CrRuIr₆ (space group No. 123) | DFT-r2SCAN | bulk modulus B_0: 336 GPa
PtAsP (space group No. 198) | DFT-r2SCAN | bulk modulus B_0: 171 GPa
CaCu5-type EuCu₅ | DFT-r2SCAN | bulk modulus B_0: 102 GPa
NiPt₂Al₄ (space group No. 166) | DFT-r2SCAN | bulk modulus B_0: 167 GPa
orthorhombic iron disilicide | DFT-r2SCAN | bulk modulus B_0: 197 GPa [experiment: bulk modulus = 243.5 GPa]
C₄H₈Cl₂O₂Sn (space group No. 14) | r2SCAN+rVV10 | bulk modulus B_0: 13 GPa
Mg₂ZnSb₂ (space group No. 72) | DFT-r2SCAN | bulk modulus B_0: 48 GPa
Y₃Mg₃IrCuZn (space group No. 174) | DFT-r2SCAN | bulk modulus B_0: 66 GPa